First-principles data

When the (1 1 0) surface plane of PdCo3Fe4 (I4_1/amd, No. 141) (8.1 Å thick film) is calculated with PBEsol, the calculated electronic band gap is 0.00 eV. When Cd2SeTe (P4/nmm, No. 129) is calculated with SCAN+rVV10, the calculated electronic band gap is 0.00 eV. We ran BEEF-vdW on the (100) surface of Sc2ZrIn (I4/mmm) (13.1 Å film) and found that its calculated electronic band gap is 0.00 eV. When Ga6MoNbZr8 (I-42m, No. 121) is calculated with BLYP, the calculated electronic band gap is 0.00 eV. Experimentally, ZrSiO4 (I41/amd) has a band gap of 6.5 eV (body-centred tetragonal, approximate). When zircon-type ZrSiO4 is calculated with DD-RSH-CAM, the calculated electronic band gap is 8.09 eV. When the (1 1 0) surface plane of CuNb5 (P4/mmm, No. 123) (9.3 Å thick film) is calculated with LDA, the calculated electronic band gap is 0.00 eV. When AgGaClBr3 (P1) is calculated with HSE06, the calculated electronic band gap is 4.31 eV. When the (11-20) surface of Ag2Cu2In (R-3m) (10.1 Å film) is calculated with HSE06, the calculated electronic band gap is 0.00 eV. When IrCoTi2As2 (P-4m2, No. 115) is calculated with DSH, the calculated electronic band gap is 1.02 eV. When Al4InSb5 (Imm2, No. 44) is calculated with r2SCANh, the calculated electronic band gap is 1.77 eV. We ran HISS+SOC on ZnHg2CdS4 (I-42m, No. 121) and found that its calculated electronic band gap is 1.78 eV. When AlGa2In2As5 (I-4m2, No. 119) is calculated with HSE12s+SOC, the calculated electronic band gap is 1.06 eV. When a two-dimensional crystal of Hf3ScTe8 (C2/m, No. 12) (2L) is calculated with HSE06+D3(BJ), the calculated electronic band gap is 0.00 eV. We ran HSE06+D3 on Ga4Al2SeS5 (Cm, No. 8) and found that its calculated electronic band gap is 2.40 eV. When a film, in (110) orientation, of Au3Hf2 (~7 Å thick) is calculated with r2SCAN, the calculated electronic band gap is 0.00 eV. When Pt4Sr3Ge2 (C2/m, No. 12) is calculated with HSE06, the calculated electronic band gap is 0.00 eV. When the (1 0 0) surface plane of Ga2BN2P (Imm2, No. 44) (8.0 Å thick film) is calculated with PBEsol, the calculated electronic band gap is 1.33 eV. When CsAlH2 (Cmcm) is calculated with r2SCAN+SOC, the calculated electronic band gap is 1.04 eV. When the (11-20) surface plane of AlYCO (P6_3mc, No. 186) (3.4 Å thick film) is calculated with r2SCAN, the calculated electronic band gap is 1.80 eV. When the (1 0 0) surface plane of AlGaBAs3 (Imm2, No. 44) (7.5 Å thick film) is calculated with HISS, the calculated electronic band gap is 1.09 eV. When the (1 0 1) surface plane of NiPdLa4 (P4/mcc, No. 124) (9.5 Å thick film) is calculated with r2SCAN, the calculated electronic band gap is 0.00 eV. When the (1 1 0) surface plane of Rb2SiF6 (Fm-3m, No. 225) (8.9 Å thick film) is calculated with optB88-vdW, the calculated electronic band gap is 6.87 eV. When a two-dimensional crystal of GaAuBrI3 (P1, No. 1) (1 monolayer) is calculated with TASK, the calculated electronic band gap is 3.10 eV. We ran HSEsol on SnLa2I2 (P-3m1, No. 164) and found that its calculated electronic band gap is 0.43 eV.